Computed values

L12 ScRh$_3$(111)/TiO$_2$(101) (P4$_2$/mnm) by r²SCAN+rVV10 → shortest nearest-neighbour distance across the interface 2.15 Å, interface dipole barrier -0.337 eV